Simulation summary

- (231) CoIn3Al8Sb12 surface (space group P1): r2SCAN+rVV10 surface energy γ 0.7 J/m²